With r²SCAN, we obtain for CoCu₄Pt₅ (P4/mmm) an absorption cross section per unit volume of a small sphere in water from 400 to 700 nm of 16 μm²/μm³ and an absorption cross section per unit volume of a small sphere in water from 700 to 1350 nm of 3.4 μm²/μm³.

With r²SCAN, we obtain for In₄Sn₄Sr₃ (Immm) an absorption cross section per unit volume of a small sphere in water from 400 to 700 nm of 13 μm²/μm³ and an absorption cross section per unit volume of a small sphere in water from 700 to 1350 nm of 4.5 μm²/μm³.

With r²SCAN, we obtain for As₂CoNiSr (I4̄m2) an absorption cross section per unit volume of a small sphere in water from 400 to 700 nm of 26 μm²/μm³ and an absorption cross section per unit volume of a small sphere in water from 700 to 1350 nm of 9.1 μm²/μm³.

Calculations on Al₂BaSi₂Sr (P3̄m1) with r²SCAN yield an absorption cross section per unit volume of a small sphere in water from 400 to 700 nm of 10 μm²/μm³ and an absorption cross section per unit volume of a small sphere in water from 700 to 1350 nm of 11 μm²/μm³.

Calculations on LaNiPRhSb (P4/nmm) with r²SCAN yield an absorption cross section per unit volume of a small sphere in water from 400 to 700 nm of 15 μm²/μm³ and an absorption cross section per unit volume of a small sphere in water from 700 to 1350 nm of 5.9 μm²/μm³.

With r²SCAN, we obtain for Au₄BaGe₃ (P4/mmm) an absorption cross section per unit volume of a small sphere in water from 400 to 700 nm of 17 μm²/μm³ and an absorption cross section per unit volume of a small sphere in water from 700 to 1350 nm of 6.4 μm²/μm³.

Calculations on La2Ir5Zn5 (Pmmm) with r²SCAN yield an absorption cross section per unit volume of a small sphere in water from 400 to 700 nm of 19 μm²/μm³ and an absorption cross section per unit volume of a small sphere in water from 700 to 1350 nm of 4.3 μm²/μm³.

With r²SCAN, we obtain for Ga₃Rh₂Sr₂ (C2/m) an absorption cross section per unit volume of a small sphere in water from 400 to 700 nm of 20 μm²/μm³ and an absorption cross section per unit volume of a small sphere in water from 700 to 1350 nm of 7.6 μm²/μm³.

Calculations on Ca₂Ge₃Ir (Fmmm) with r²SCAN yield an absorption cross section per unit volume of a small sphere in water from 400 to 700 nm of 16 μm²/μm³ and an absorption cross section per unit volume of a small sphere in water from 700 to 1350 nm of 5.2 μm²/μm³.

With r²SCAN, we obtain for AgZn (Cmcm) an absorption cross section per unit volume of a small sphere in water from 400 to 700 nm of 18 μm²/μm³ and an absorption cross section per unit volume of a small sphere in water from 700 to 1350 nm of 2.5 μm²/μm³.

With r²SCAN, we obtain for GaIn₅Y₆ (Cmmm) an absorption cross section per unit volume of a small sphere in water from 400 to 700 nm of 14 μm²/μm³ and an absorption cross section per unit volume of a small sphere in water from 700 to 1350 nm of 3.6 μm²/μm³.

Calculations on BCaPdRh₂ (P4/mmm) with r²SCAN yield an absorption cross section per unit volume of a small sphere in water from 400 to 700 nm of 14 μm²/μm³ and an absorption cross section per unit volume of a small sphere in water from 700 to 1350 nm of 4.2 μm²/μm³.